DFT results

transition-state theory on ωB97M-V//r2SCAN+rVV10 run on a-SiO₂ with a surface OH coverage of 4.1 per nm², reaction O-H* + MoO2Cl2 → O-MoO2Cl* + HCl at a full inhibitor layer of phenol (bound by phenol + OH* → C6H5O* + H2O; 4.1 per nm²), less one molecule per cell,, A = 1.45 nm², P = 10 Pa (remark: not checked against measurements; one patch of a glass that a learned potential made; the slab has a lower form; with estimated vibrations) finished: Arrhenius Ea of the reaction from the adsorbed state at 400 °C = 1.39 eV, lg(k/s⁻¹) for the reaction starting from the adsorbed state, 400 °C = 1.3, log10 of the backward rate constant (s⁻¹) at 400 °C = 11.0, log10 γ (γ = reaction probability per collision) at 400 °C = -11.7
transition-state theory on ωB97M-V//r2SCAN+rVV10 run on a-HfO₂ with a surface OH coverage of 6.7 per nm², tris(cyclopentadienyl)lanthanum adsorbed on a full inhibitor layer of aniline (bound by aniline + OH* → C6H6N* + H2O; 4.2 per nm²), A = 1.19 nm², P = 10 Pa (remark: not checked against measurements; one patch of a glass that a learned potential made; with estimated vibrations) finished: log10 of the equilibrium site occupancy (fraction of sites) by the intact molecule at 250 °C, neglecting reactions = -3.5
transition-state theory on rev-vdW-DF2//r2SCAN+rVV10 run on clean W(110), bis(diethylamino)silane adsorbed on a full inhibitor layer of aniline (bound by aniline → C6H6N* + ½ H2; 2.7 per nm²), less one molecule per cell,, surface cell area 1.48 nm² (remark: not checked against measurements; with estimated vibrations) finished: Arrhenius desorption activation energy of the intact molecule at 250 °C = 2.10 eV, log10[k_des,mol (s⁻¹)] at 150 °C = -4.6, log10[k_des,mol (s⁻¹)] at 250 °C = 0.2, log10[k_des,mol (s⁻¹)] at 350 °C = 3.5
r2SCAN+rVV10 run on clean TiN(100), reaction Ru(chd)(CO)3 → Ru(chd)(CO)2* + CO* (Ru(chd)(CO)3 = tricarbonyl(1,3-cyclohexadiene)ruthenium) at a full inhibitor layer of aniline (bound by aniline → C6H6N* + ½ H2; 4.5 per nm²), less one molecule per cell,, surface cell area 1.78 nm² (remark: not checked against measurements) finished: reaction energy to the adsorbed products, relative to the separated reactants = 0.05 eV
transition-state theory on optB88-vdW//r2SCAN+rVV10 run on bare Cu(111), reaction Ru(EtCp)(dmpd) → C14H19Ru* + H* (by C-H scission; Ru(EtCp)(dmpd) = (2,4-dimethylpentadienyl)(ethylcyclopentadienyl)ruthenium) at a full inhibitor layer of 3-hexyne (bound by hexyne → C6H9* + ½ H2; 2.7 per nm²), 1.48 nm² cell, gas at 10 Pa (remark: not checked against measurements; a product has no bond to the surface, and might desorb; an unconfirmed saddle; assumes that the H is carried off; the inhibitors move aside, over an unknown barrier; with estimated vibrations) finished: log10(r_net / s⁻¹) per site at 150 °C, competing reactions neglected = -12.6, log10(r_net / s⁻¹) per site at 250 °C, competing reactions neglected = -10.4, log10(r_net / s⁻¹) per site at 350 °C, competing reactions neglected = -8.8
rev-vdW-DF2//r2SCAN+rVV10 run on bare Ru(0001), bis(ethylcyclopentadienyl)ruthenium adsorbed on a full inhibitor layer of benzenethiol (bound by PhSH → C6H5S* + ½ H2; 1.9 per nm²), less one molecule per cell,, 1.57 nm² cell (remark: not checked against measurements; the inhibitors move aside, over an unknown barrier) finished: molecular adsorption energy (negative if bound) = -1.81 eV